First-principles data

With DFT-HSE06, we obtain for TaMoAuPt [Pmmm] a density of states within about 0.2 eV of the Fermi energy of 0.618 states/eV per atom, a ⟨v_F⟩ of 4.326 10⁵ m/s, a Hill-averaged shear modulus G_H of 104.9 GPa, an isotropic Young's modulus in the Voigt–Reuss–Hill (VRH) scheme of 276.7 GPa, a polycrystalline Poisson's ratio ν (Hill average) of 0.319 and a longitudinal sound speed in the polycrystalline material of 4.762 km/s.

Calculations on Pt2S2SeTe [Pm, No. 6] ([010]–[100] shear strain: +1.5%) with DFT (LDA) yield a density of states within about 0.2 eV of the Fermi energy of 0.250 states/eV per atom.

With HSE12s+SOC, we obtain for the zinc aluminum boride ZnAl2B6 [P6/mmm, No. 191] (lattice parameters set to MgAl2B6 values) a density of states within about 0.2 eV of the Fermi energy of 0.082 states/eV per atom.

Calculations on the zirconium nickel antimonide ZrNiSb [P63mc, No. 186] (lattice parameters set to TiNiSb values) with DFT-PBEsol yield a density of states within about 0.2 eV of the Fermi energy of 0.482 states/eV per atom, a direction-averaged Drude plasma frequency of 2.522 eV, a ħω_p,ab of 1.471 eV, a bare c-axis plasma frequency ω_p,c of 3.841 eV, an orientation-averaged ρλ product of 24.03 10⁻¹⁶ Ω m² and a product of resistivity and electron mean free path in the ab plane of 73.57 10⁻¹⁶ Ω m².

With optB88-vdW, we obtain for LaGa6Zn intermetallic [P4/mmm, No. 123] a density of states within about 0.2 eV of the Fermi energy of 0.390 states/eV per atom.

Calculations on Sc3P2Se [Immm, No. 71] (lattice parameters set to Sc3As2Se values) with DFT-PBEsol yield a density of states within about 0.2 eV of the Fermi energy of 0.313 states/eV per atom.

With DFT-HSE06, we obtain for Sn3Ge4C [P3m1] (-1% uniaxial strain along [0001]) a density of states within about 0.2 eV of the Fermi energy of 0.082 states/eV per atom, an energy relative to the unstrained structure of 1.136 meV per atom and an applied uniaxial stress (σ > 0 for tension) of -1.551 GPa.

With optB88-vdW, we obtain for cobalt monoboride [P63/mmc, No. 194] (lattice parameters set to IrB values) a density of states within about 0.2 eV of the Fermi energy of 0.324 states/eV per atom, a ⟨v_F⟩ of 3.564 10⁵ m/s and a maximum local spin moment of 0.000 μB.

Calculations on the scandium aluminum oxide Sc3AlO [Cmmm, No. 65] with optB86b-vdW yield a density of states within about 0.2 eV of the Fermi energy of 0.535 states/eV per atom.

With DFT-r2SCAN, we obtain for TiHfCN [I41md, No. 109] a density of states within about 0.2 eV of the Fermi energy of 0.289 states/eV per atom.

Calculations on the hafnium niobium carbide Hf2NbC2 [R-3m, No. 166] with DFT-HSE06 yield a density of states within about 0.2 eV of the Fermi energy of 0.579 states/eV per atom.

Calculations on TiNbNi intermetallic [Fmmm, No. 69] with optPBE-vdW yield a density of states within about 0.2 eV of the Fermi energy of 1.045 states/eV per atom.

Calculations on LaTiCu2Ga intermetallic [I-4m2, No. 119] (lattice parameters set to LaTiIr2Ga values) with DFT-PBEsol yield a density of states within about 0.2 eV of the Fermi energy of 0.881 states/eV per atom, a direction-averaged Drude plasma frequency of 2.374 eV, a ħω_p,ab of 2.405 eV, a bare c-axis plasma frequency ω_p,c of 2.309 eV, an orientation-averaged ρλ product of 21.84 10⁻¹⁶ Ω m² and a product of resistivity and electron mean free path in the ab plane of 21.25 10⁻¹⁶ Ω m².

With DFT-r2SCAN, we obtain for Ca2Rh2Zn [Immm] a density of states within about 0.2 eV of the Fermi energy of 0.504 states/eV per atom.

With DFT-r2SCAN, we obtain for PtCu2Al4 intermetallic [Cmmm, No. 65] a density of states within about 0.2 eV of the Fermi energy of 0.175 states/eV per atom.

With DFT-r2SCAN, we obtain for Hf2TiN2 [R-3m] (remark: doubtful: the average over energy may be far from the value at the Fermi level itself, and can even change the other way) a density of states within about 0.2 eV of the Fermi energy of 0.399 states/eV per atom.